DFT results

## MoTiSi2 (space group Pmn21), (1 0 0) surface plane, 7.9 Å film
PBEsol results
density of states within about 0.2 eV of the Fermi level: 0.744 states/eV per atom

## MnOF (space group Pnma)
PBE+U results
largest spin moment on one atom: 3.853 μB